DFT results

Q: What does r2SCAN+rVV10 give for a Si atom (in SiH2; bonded to 2 H, and to 2 Si of the surface) of reacted SiH2I2 (split into SiH2 (on Ni and Si), I (on Ni) and I (on Si)) on NiSi(010) (clean surface, Pnma indexing, b = shortest axis) (coverage 0.89 per nm²) (remark: the thin slab distorts; the surface is metastable, as it has a lower form; other products may be lower)?
A: The distance from Si to its nearest bonded H neighbour is 1.49 Å, the maximum Si–H bond length is 1.58 Å, the shortest bond length Si-Si (to the surface) is 2.38 Å, the longest bond length Si-Si (to the surface) is 2.39 Å and the vertical distance above the highest heavy atom of the adsorbate-free surface is 1.6 Å.